C14H18N2OS (P-1) / r2SCAN+rVV10 / formation energy: -0.11 eV per atom